First-principles data

r2SCAN+rVV10 run on Sn3LaS6 (#11) finished: states at the Fermi level = 0.40 per eV per atom
r²SCAN run on In2IrY8 (#12) finished: states at the Fermi level = 0.75 per eV per atom